First-principles data

step in which adsorbed CH2NC(CH3)NC and adsorbed O react to give adsorbed CHNC(CH3)NC and adsorbed OH on Co(0001); RPBE//rev-vdW-DF2 (remark: not checked against measurements); energy of reaction with all species adsorbed separately -0.01 eV